Simulation summary

Compound & Space group & System & Method & Result \\
\hline
intermetallic Sc$_2$AgZn & P4/mmm, tetragonal & - & r²SCAN & shear modulus 43 GPa; Young modulus 111 GPa \\
bismuth magnesium oxide (Bi$_2$Mg$_6$O$_9$) & P$\bar{3}$, trigonal & - & a fit to the RPA's screening (on r2SCAN's bands) & inverse screening length 1.30 Å⁻¹ \\
radium titanium oxide (RaTiO$_3$) & P4mm, tetragonal & (1 1 0)-oriented surface & r2SCAN+rVV10 & γ$_{surf}$ 1.22 J m-2 \\
thallium copper aluminum oxide (TlCu$_7$Al$_6$O$_{14}$) & R$\bar{3}$, rhombohedral & - & HSE06 & calculated band gap 2.69 eV \\
Ti$_9$O$_2$N$_4$ & P$\bar{3}$c1, trigonal & - & r²SCAN & shear modulus 139 GPa; Young modulus 347 GPa \\
SF$_8$ & R$\bar{3}$, rhombohedral & - & r2SCAN+rVV10 & calculated band gap 4.67 eV \\
Ga$_4$Zn$_3$CdSb$_4$Te$_4$ (2 1 1) & Cm, monoclinic & - & r2SCAN+rVV10 & γ$_{surf}$ 0.55 J m-2 \\
WSi$_2$P$_2$ & P6$_3$/mmc, hexagonal & - & r²SCAN & E$_{form}$ -0.15 eV/atom \\